* Cu3GeO4 in Pmn21: r2SCAN+U total magnetic moment per atom 0.12 μB/atom